Computed values

r²SCAN run on interface between AlZr and SiO2 (remark: a learned potential made the glass) finished: effective work function = 3.79 eV, work function of the parted electrode = 3.85 eV, unrelaxed work of separation = 1.10 J/m²